{"compound": "(11-20)-oriented W2MoSiC4 surface", "space_group": "P3m1, #156", "system": "t_film = 6.2 Å", "method": "HSE06 hybrid DFT", "remark": "doubtful: the cells may differ in a second way, such as a distortion that only some of them made, so their differences needn't come from the stated change", "calculated E_gap [eV]": 0.00}
{"compound": "(10-11)-oriented AgCu8 surface", "space_group": "R-3, #148", "system": "t_film = 15.1 Å", "method": "DFT (PBEsol)", "electron work function [eV]": 4.47}
{"compound": "HfFeIn5", "space_group": "Pmmm, #47", "method": "HSE06 hybrid DFT", "density of states within about 0.4 eV of the Fermi energy [states/eV per atom]": 0.378, "largest single-site spin moment (m_max) [μ_B]": 2.855}
{"compound": "CsBeBr3", "space_group": "C2/m, #12", "method": "HISS", "calculated widest gap in the density of states around EF [eV]": 6.565, "calculated HOMO-LUMO gap [eV]": 6.565}
{"compound": "ScCoAl5", "space_group": "P4/mmm, #123", "system": "Mn replacing Co, 1 in every 4 substituted", "method": "optB88-vdW", "density of states within about 0.4 eV of the Fermi energy [states/eV per atom]": 0.399}
{"compound": "Au5Cu6Zn", "space_group": "Immm", "method": "DFT (PBEsol)", "density of states within about 0.4 eV of the Fermi energy [states/eV per atom]": 0.298}
{"compound": "(001)-oriented AgSn2Bi surface", "space_group": "Cmcm, #63", "system": "t_film = 4.3 Å", "method": "r2SCAN meta-GGA", "density of states within about 0.2 eV of the Fermi energy [states/eV per atom]": 0.335}
{"compound": "W2Mo2GeSi7", "space_group": "P4mm", "system": "neutral W-on-Mo antisite (next to 1 Ge and 9 Si), 48-atom cell", "method": "r2SCAN meta-GGA", "density of states within about 0.4 eV of the Fermi energy [states/eV per atom]": 0.114}
{"compound": "AuSb2S2", "space_group": "P2_1/m, #11", "method": "r2SCAN+rVV10", "formation energy per atom [eV/atom]": -0.20}
{"compound": "Mn3Fe2Si3", "space_group": "P63/mcm", "system": "Cd substituting for Mn, 1 in 12", "method": "DFT-LDA", "density of states within about 0.4 eV of the Fermi energy [states/eV per atom]": 1.098, "spin polarisation near the Fermi level [%]": -6.86, "total spin magnetic moment of the cell [μ_B]": 12.41, "largest single-site spin moment (m_max) [μ_B]": 2.293}
{"compound": "CsRbInBiI6", "space_group": "F-43m, #216", "method": "r2SCAN meta-GGA", "directionally averaged hole effective mass (harmonic mean) [m_e]": 0.045}
{"compound": "TaRu3Si2", "space_group": "P4/mmm", "system": "(110) surface, 8.2 Å film", "method": "DFT (PBEsol)", "density of states within about 0.2 eV of the Fermi energy [states/eV per atom]": 0.565}
{"compound": "Ni6AuAg3In2", "space_group": "P3m1, #156", "system": "neutral In monovacancy (13-fold site), 36-atom host supercell", "method": "DFT (PBEsol)", "density of states within about 0.4 eV of the Fermi energy [states/eV per atom]": 1.158}
{"compound": "(11-20)-oriented HgGaSbTe surface", "space_group": "R3m, #160", "system": "t_film = 8.9 Å", "method": "HSE06 hybrid DFT", "IP [eV]": 5.22}
{"compound": "(100)-oriented Ir2Si surface", "space_group": "Pnma, #62", "system": "t_film = 5.3 Å", "method": "HSEsol", "remark": "doubtful: it includes the strain energy of another functional's geometry", "surface energy σ [J/m²]": 2.86}
{"compound": "LaAg4Al2", "space_group": "I4/mmm, #139", "method": "MACE-MPA-0 (machine-learned potential)", "G_Hill [GPa]": 24.33, "aggregate Young's modulus Y (VRH) [GPa]": 66.21, "elastic constant C11 [GPa]": 106.0, "elastic constant C12 [GPa]": 79.71, "elastic constant C13 [GPa]": 44.20, "elastic constant C33 [GPa]": 165.6}
{"compound": "Ti5Sn3", "space_group": "P6_3/mcm, #193", "system": "Y replacing Sn, 1 in every 12 substituted", "method": "HSE06 hybrid DFT", "energy of substitution [eV]": 3.45}
{"compound": "Sr2Pd4Zn3Al", "space_group": "P-4m2", "system": "neutral Zn vacancy (4-fold site), 30-atom cell", "method": "HSE06 hybrid DFT", "density of states within about 0.4 eV of the Fermi energy [states/eV per atom]": 0.297}
{"compound": "La6RhSb2", "space_group": "P31m", "system": "Sn substituting for Sb, 1 in 6", "method": "r2SCAN meta-GGA", "density of states within about 0.4 eV of the Fermi energy [states/eV per atom]": 1.123}
{"compound": "Nb2NiAl3", "space_group": "R-3m", "method": "HSE06 hybrid DFT", "density of states within about 0.4 eV of the Fermi energy [states/eV per atom]": 0.389}
{"compound": "Sn2GeSi", "space_group": "Pm", "system": "Al substituting for Sn (site 4 of 6), 1 in 12", "method": "r2SCAN meta-GGA", "cell length a [angstrom]": 7.373, "b [angstrom]": 4.240, "unit-cell edge length c [angstrom]": 10.55, "average distance from the dopant site to its 4 nearest neighbors [angstrom]": 2.568, "change in average atomic volume [%]": -1.762}
{"compound": "MgSnSi2O6", "space_group": "R3, #146", "system": "two-dimensional crystal, layer number N = 1", "method": "r2SCAN+D3(BJ)", "energy of cleavage [J/m²]": 0.28}
{"compound": "dihafnium silicide", "space_group": "I4/mcm, #140", "system": "Ga replacing Hf, 1 in every 16 substituted", "method": "DFT (PBEsol)", "energy of substitution [eV]": 1.67}
{"compound": "Ag2RhI6", "space_group": "R-3, #148", "method": "r2SCAN+SOC", "remark": "doubtful: it includes the strain energy of another functional's geometry", "formation energy per atom [eV/atom]": -0.42}